Computed values

H interstitial (H_i) near the interface, m-ZrO$_2$(001) on a-SiO$_2$, host a-SiO$_2$, depth from interface 2: 6.8 Å, bonded neighbors: 1 O at q = +1, 1 Si at q = -1 by r2SCAN (remark: one site in one model; its depth differs with its charge; the same calculation in HSE06 missed its lab check) -> transition level above valence band of monoclinic ZrO2 (+1/-1) 3.51 eV